{"compound": "HfTa2B4", "space_group": "No. 71", "system": "(114) surface plane", "method": "r2SCAN", "work function [eV]": 3.85}